When non-crystalline Ta₀.₆Hf₀.₂₂Ti₀.₁₈O₂.₃ is calculated with DFT (r2SCAN) (remark: a learned potential made the glass), the static dielectric constant is 19.2.